Simulation summary

Task: estimate the r2SCAN meta-GGA result for Sr13Rh2 (132) (P-1) (terminated by 2 Sr over Sr9Rh2).
Answer: isotropic surface stress f (tensile positive) 0.3 N/m

Task: estimate the r2SCAN with HSE06 band edges result for an Al-on-Pb substitution in octalithium plumbate (R-3) (remark: further charges may be stable).
Answer: PL FWHM (300 K, electron capture, initial charge 0) 0.78 eV

Q: What does HSE06 hybrid DFT give for Cu on the Ho site in HoCuS2 (Pnma) (remark: further charges may be stable; 4f levels left out)?
A: The double acceptor level (−/2−) above E_v is 0.67 eV and the double acceptor level (−/2−) below E_c is 1.96 eV.

Task: estimate the HSE06 hybrid DFT result for Mg on Ti's site next to Nb on Ti's site in anatase TiO2 (I41/amd).
Answer: complex binding energy (Fermi level in the middle of the gap, positive if bound) 0.22 eV, complex binding energy (Fermi level at the conduction band minimum, positive if bound) 0.22 eV and complex binding energy (neutral defects, positive if bound) 2.53 eV

Task: estimate the r2SCAN with HSE06 band edges result for In on the Pt site in PtIn6Ge2O9 (Fm-3m).
Answer: triple donor level (3+/2+) above E_v 1.26 eV, triple donor level (3+/2+) below E_c 1.29 eV, double donor level (2+/+) above E_v 1.37 eV, double donor level (2+/+) below E_c 1.17 eV, donor level (+/0) above E_v 1.86 eV and donor level (+/0) below E_c 0.68 eV

Q: What does r2SCAN+rVV10 give for Cu(OH)Cl (P2_1/c)?
A: The E_hull is 0.0 meV atom⁻¹, the cohesive energy E_c is 3.58 eV per atom and the calculated density is 3.84 g/cm^3.
Experiment gives Cu(OH)Cl (hexagonal) a density of 3.78 g/cm³.

Q: What does HSE06 hybrid DFT give for an O-on-I substitution in TaTe4I (P-1)?
A: The transition level (+/−) above E_v is 0.22 eV and the transition level (+/−) below E_c is 0.45 eV.

Q: What does r2SCAN with HSE06 band edges give for a F-on-O substitution in ordered Hf0.75Ti0.25O2 (I-42m) (site 8i at 0.21 0.21 0.16, in the growth that favours it most) (remark: further charges may be stable)?
A: The defect formation energy at mid-gap is -0.94 eV.

Q: What does r2SCAN with HSE06 band edges give for a Si-on-Al substitution in aluminum nitride (P4_2/mnm) (in the growth that favours it most)?
A: The defect formation energy at mid-gap is -0.34 eV.

Q: What does r2SCAN+rVV10 with HSE06 band edges give for a Te-on-Br substitution in KInBr3 (P-3) (site 6g at 0.09 0.39 0.12)?
A: The acceptor level (0/−) above E_v is 2.00 eV and the acceptor level (0/−) below E_c is 1.32 eV.

Task: estimate the r2SCAN meta-GGA result for the (14-50) facet of barium hexafluoroiridate(IV) (R-3) (terminated by F (out of BaIrF2) over a half-occupied layer of F, a half-occupied layer of F, BaIrF (out of BaIrF2) and 2 F, from the bulk band edges).
Answer: electron affinity 6.23 eV

Q: What does r2SCAN meta-GGA give for a neutral vacant Ti site in AlB2-type titanium diboride (Ti-rich)?
A: The formation energy is 5.43 eV.